Crystal	Case	Method	Remark	Bader charge of the attacked Ta [e]	Bader charge of the leaving O [e]	Bader charge of the molecule's N [e]	Bader charge of the transferred H [e]
amorphous Ta2O5	reaction Ta-O + NH3 → Ta-NH2 + H-O of one molecule with one Ta-O bond, at one 2.13 Å bond picked as typical, with the attacked Ta bonded to 6 O, and the leaving O to 3 Ta at angles of 98° and 147° to the bond, in the product	r²SCAN+rVV10	a learned potential made the glass; other bonds change too; the attacked bond doesn't fully break	2.90	-1.34	-1.36	0.65